First-principles data

Crystal	Space group	Theory	Electron band mass [m_e]
TlBa₂Cu₂CmO₇	Pmm2	r²SCAN	1.00
potassium sodium dysprosium fluoride (K₂NaDyF₆)	I4/m	r²SCAN	0.56
europium aluminum selenide (EuAl₂Se₄)	Cccm	r2SCAN+rVV10	0.65
C₇H₄Cu₂N₆	P2₁2₁2₁	r2SCAN+rVV10	24.00